Calculated properties

We ran rev-vdW-DF2 on CH2C(C)C(C)CH2 adsorbed on Al/Ru-terminated RuAl(110) (remark: this method missed its lab check) and found that its formation energy referenced to gas-phase CH₄ and H₂ is 6.42 eV.

When AlP (F-43m) with C on 6.25% of the Al sites (1.5×10²¹ cm⁻³) (periodic array of neutral dopants, at the undoped r2SCAN lattice, no spin-orbit coupling) is calculated with HSE06 on r²SCAN geometries (remark: not checked against measurements), the magnetic moment per dopant atom is 0.99 μB, the atom-resolved magnetic moment M(C) is 0.12 μB and the magnetization on the sites adjacent to C is 0.17 μB.

We ran a mean-field microkinetic model on optB88-vdW//rev-vdW-DF2 (worse than guessing on published processes) on Rh grown on Rh(111) by thermal MeCpRh(CHD)/O₂/NH₃ ALD (doses: 10 Pa for 2 s then 100 Pa for 10 s then 100 Pa for 10 s, with 5 s purges, chd: 1,3-cyclohexadiene) (remark: this model missed its lab check; depends on steps whose barriers are unknown; the model has no sink for the precursor's carbon, so any that stays limits growth; self-limited growth) and found that its net Rh gain per ALD cycle at a substrate temperature of 200 °C is 3.4 atoms/nm², its net Rh gain per ALD cycle at a substrate temperature of 300 °C is 2.9 atoms/nm² and its net Rh gain per ALD cycle at a substrate temperature of 400 °C is 1.9 atoms/nm².

When SiClI₂* → SiClI* + I* on the Si-terminated Mo₅Si₃(110) surface is calculated with rev-vdW-DF2 (remark: not checked against measurements), the energy of reaction with all species adsorbed separately is -0.96 eV.

We ran r²SCAN+rVV10//rev-vdW-DF2 on the reaction Ru(dmpd)2* + O* → Ru(CH3C(CH)CHC(CH2)CH3)(dmpd)* + OH* on Ru(0001) (dmpd: 2,4-dimethylpentadienyl) (remark: this method puts whole depositions too far uphill) and found that its energy of reaction with all species adsorbed separately is -2.42 eV.

When the reaction Si-Si + NH3 → Si-NH2 + H-Si of one molecule with one Si-Si bond in Si₅₂N₅₆H₁₆ model of Si-rich a-SiN:H with 13% hydrogen content (bond length 2.37 Å (site chosen for a low product energy), attacked Si bonded to 3 N and 1 Si, leaving Si bonded to 3 N and 1 Si, angles to the bond 98°, 98° and 117°) is calculated with r²SCAN+rVV10 (remark: barely checked against measurements; the glass is a bond-switching model; other bonds change too; probably about 0.2 eV too low, to judge by coupled cluster on molecules), the E(TS) − E(free molecule) − E(empty glass) is 3.05 eV.

When a free-standing (110) nanofilm (thickness 1.14 nm) of TiSi₂ (#63) (20 atomic layers, symmetric Si termination, as-cut d12 = 0.40 Å to the subsurface Si layer, T = 300 K, I ∥ [001], atomic-sphere projection) is calculated with r²SCAN, the relative contribution of atomic layer 1 from the top (silicon) to the ballistic conductance is 5.0 %, the relative contribution of atomic layer 2 from the top (silicon) to the ballistic conductance is 2.6 %, the relative contribution of atomic layer 3 from the top (silicon) to the ballistic conductance is 4.2 %, the relative contribution of atomic layer 4 from the top (titanium) to the ballistic conductance is 15.6 %, the relative contribution of atomic layer 5 from the top (titanium) to the ballistic conductance is 11.5 % and the relative contribution of atomic layer 6 from the top (silicon) to the ballistic conductance is 0.9 %.

We ran r²SCAN on r²SCAN+rVV10 geometries on a C atom (in C2F3O2; bonded to 2 O and C) of the adsorbed product of the step OH* + CF3COOH → O2CCF3* + H2O on hydroxylated β-Ga₂O₃(010) surface with 5.8 terminal and 5.8 bridging OH groups per nm² (surface coverage 0.73 nm⁻²) (remark: the product may have lower forms) and found that its ground-state partial charge on C from Bader analysis is 1.71 e.

We ran HSE06 on the complex formed by an In-for-Hf substitution and a S-for-O substitution (InHf–SO) in m-HfO₂ (charge 0, spin 1/2, on the O site with 3 Hf at a mean 2.08 Å, about C1 symmetry, nucleus: S with 1 In at 2.36 Å, 2 O at 2.36 to 2.62 Å and 3 Hf at 2.46 to 2.84 Å, part of the defect and with the most spin) (remark: this charge is never the stable one) and found that its quadrupole coupling constant (QCC) eQV_zz/h for sulfur-33 is -29.0 MHz, its asymmetry parameter η is 0.31, its site spin magnetisation (Voronoi-cell integration) is 0.474 electrons, its s contribution to the site's PAW-sphere spin magnetisation is 0.014 electrons, its p contribution to the site's PAW-sphere spin magnetisation is 0.310 electrons and its atomic d spin population ρd (PAW sphere) is 0.005 electrons.

We ran B2GP-PLYP-D3(BJ)//ωB97X-D3(BJ) on the gas-phase dissociative electron attachment e⁻ + AsMe2(tBu) → AsMe2⁻ + tBu (remark: not checked against measurements) and found that its 0 K thermochemical limit for the reaction is 1.83 eV.

When interstitial Cu (Cuᵢ) in GaSb-I ([defect] = 1×10²⁰ cm⁻³, q = +1, ignoring scattering from mobile carriers) is calculated with r²SCAN + T-matrix and Boltzmann transport (remark: this method missed its lab check on dopants that give free carriers; the defect's scattering is probably a little low), the lattice contribution to thermal conductivity at 300 K including boundary scattering with Lb = 20 nm is 3.76 W/m·K, the lattice contribution to thermal conductivity at 300 K including boundary scattering with Lb = 100 nm is 7.70 W/m·K and the lattice contribution to thermal conductivity at 300 K including boundary scattering with Lb = 1000 nm is 15.1 W/m·K.

When an O atom (bonded to Mo; one of 2 alike) of intact adsorbed MoO2Cl2 on AlN(101̄0) with 1 ML of OH on Al and 1 ML of H on N (1 ML = one per top-layer atom of that element) (surface coverage 1.08 nm⁻²) is calculated with r²SCAN ΔSCF on r²SCAN+rVV10 geometries (remark: its lab check passed, but had no case like this; the surface is metastable, as it has a lower form), the EB(O 1s) (adsorbate-free surface E_vac = 0, calibrated to one experimental line) is 535.76 eV.

When H* on Mo(321) with 7.2 pre-adsorbed Cl* per nm² (slab cell with a surface area of 1.11 nm²) is calculated with rev-vdW-DF2 (remark: this method missed its lab check on clean surfaces), the ΔEf (vs. H₂(g)) is -0.61 eV and the E_ads − E_ads(clean surface), positive if weaker is 0.16 eV.

When the complex formed by a Sc-for-Hf substitution and a Sr-for-Hf substitution (ScHf–SrHf) in HfZrO₄ (#7) (polar orthorhombic phase, Hf and Zr in alternate (001) planes, charge 0, spin 1/2, about C1 symmetry, nucleus: Zr with 7 O at 2.01 to 2.29 Å, 4.04 Å from the atom with the most spin) is calculated with PBEsol on HSE06 geometries (remark: a lower, rearranged state exists), the ⁹¹Zr quadrupole coupling constant CQ is 24.3 MHz and the site spin magnetisation (Voronoi-cell integration) is 0.010 electrons.

We ran PBEsol on Si₂N₂O (#36) (sinoite structure, axes c < b < a, shear on (100) along [001], other stresses relaxed) (remark: not checked against measurements) and found that its engineering shear strain at peak shear stress is 30.3 %.

When an In atom (with a share of the trapped electrons; neighbours O at 2.05, 2.13 and 2.23 Å; nearest metal In at 3.00 Å; 4.37 Å from the defect) at interstitial H (charge -1; as a hydroxyl; nearest metals In at 2.3 Å, In at 2.6 Å, In at 2.7 Å, In at 2.9 Å and In at 3.0 Å) in glassy In₂O₃ is calculated with r²SCAN (remark: a learned potential made the glass; metals trap two of the electrons, and in HSE06 such forms are almost never as stable as charge +1; includes a lasting rearrangement of the glass), the increase in s-electron count within the atomic sphere relative to the same atom without the defect is 0.16.